Simulation summary

Q: What does ωB97X-D3(BJ) give for gaseous VCl3(NHtBu)⁻ (triplet, anion of: (tert-butylamido)trichlorovanadium)?
A: The ∠(Cl–V–N)_max is 114 degrees.